Cd3Be2STe4 (Imm2), at 2 gigapascals by MACE-MPA-0+D3(BJ) (machine-learned potential) -> cell volume per atom 26 Å^3/atom
ZrTi2Al4 (I4/mmm) by PET-OMAD-S (machine-learned potential) -> shear modulus (VRH average) 63.54 GPa, Hill-averaged Young's modulus 157.5 GPa, C11 185.5 GPa, C12 81.88 GPa, C13 63.39 GPa, C33 135.3 GPa